## CaO₃ (space group Aea2)
PBE0 results
computed band-gap energy: 5.38 eV

## PbGe4C (space group I-4m2), at 3 GPa
PBEsol+D3 results
computed band-gap energy: 0.00 eV